S₉V₂ (#15) by HSE06 hybrid DFT -> computed band gap 2.2 eV
B₂BaO₅Zn (#5) by r2SCAN meta-GGA -> mean Bader charge (Ba) 1.67 e, mean Bader charge (Zn) 1.35 e, mean Bader charge (B) 2.41 e, mean Bader charge (O) -1.57 e
Na3NdTb2Se6 (C2/m) by r2SCAN+rVV10 shifted to the HSE06 gap -> refractive index at long wavelengths 2.38, electronic permittivity 5.68, refractive index at 589 nm 2.55, birefringence at long wavelengths 0.137, birefringence at 589 nm 0.187, Abbe number 10
BaPd2InAl (P4/nmm) by r2SCAN meta-GGA -> electrons per atom (filled shells, Ba 5p) 5.9, band centre from the Fermi level (filled shells, Ba 5p) -13.43 eV, electrons per atom (filled shells, Pd 4d) 9.4, band centre from the Fermi level (filled shells, Pd 4d) -3.16 eV, electrons per atom (filled shells, In 5s) 1.3, band centre from the Fermi level (filled shells, In 5s) -5.35 eV
C₂₇H₁₈Br₂ (#5) by r2SCAN+rVV10 shifted to the HSE06 gap -> onset of direct absorption at 1 per μm 4.05 eV, computed onset above band gap 0.00 eV, onset of direct absorption at 10 per μm 4.10 eV, direct absorption at 589 nm 0.00 per μm, efficiency of an ideal solar cell 0.5 μm thick by direct absorption 0.0 %
Ca₃Mg₄Si₄ (#71) by r2SCAN meta-GGA -> plasma frequency 1.33 eV, rms Fermi velocity 3.59 ×10⁵ m/s, resistivity times mean free path 109 ×10⁻¹⁶ Ω m², lowest plasma frequency 0.67 eV, highest plasma frequency 1.98 eV, resistivity times mean free path along best axis 56.1 ×10⁻¹⁶ Ω m²
C₃S₂SeY₆ (#12) by r2SCAN meta-GGA -> energy above hull 5 meV/atom, cohesive energy 6.16 eV/atom, density 5.07 g/cm³
Cl₆GeMnTl₂ (#148) by r2SCAN+U+rVV10 -> sizes of spin moments (with spin-orbit coupling, Mn) 4.44 μB